gas-phase oxidative addition Pt(CH3)2(cod) + H2O → PtH(CH3)2(cod)(OH), cod: 1,5-cyclooctadiene; ωB97X-D3(BJ) (remark: the path may end in a higher isomer of the product); Hirshfeld charge at the Pt center of the product: 0.50 e